Computed values

HfTaV2O6 in R3; MACE-MPA-0 (machine-learned potential) (remark: not the ground state); compression modulus: 182 GPa
C4H3F2N in Pbca; HSE06+D3(BJ); calculated E_gap: 4.7 eV